Within DFT-r2SCAN, the N-S pair (interstitial N and S on Ru's site) in Ru in P63/mmc (96-site supercell, 4.33 Å apart, sharing 1 host neighbour, N beside 5 Ru) (remark: not checked against measurements; the interaction reaches far, so further shells and periodic images may matter) is found to have a pair binding energy (positive when binding is favorable) of 0.387 eV.
Within PBEsol on rescaled r2SCAN geometries, the O-S pair (interstitial O and S on Mo's site) in Mo in Im-3m (108-site supercell) (remark: not checked against measurements; the interaction reaches far, so further shells and periodic images may matter) is found to have a binding energy Eb in the most energetically favorable arrangement identified (positive values indicate attraction) of 1.684 eV.